Crystal & Symmetry & Case & Method & Remark & Formation energy [eV] \\
\hline
tetragonal intermetallic MgPd2Ga & P4/mmm & neutral gallium vacancy (V_Ga), pure-element reservoirs, 32-atom supercell & DFT-PBEsol & - & 2.0 \\
tetragonal intermetallic TiRh4Al5 & P4/mmm & neutral aluminum vacancy (V_Al) (site 2 of 3), pure-element reservoirs, 40-atom supercell & DFT-PBEsol & - & 2.7 \\
AgInSeO5 & C2/c & neutral In vacancy, 32-atom cell, from the pure elements & DFT-r2SCAN & - & 7.0 \\
In8Te4Se3S & P3m1 & neutral Te-on-Se antisite (site 2 of 3), 48-atom cell, from the pure elements & HSE06+D3(BJ) & doubtful: it includes the strain energy of another functional's geometry & 0.2 \\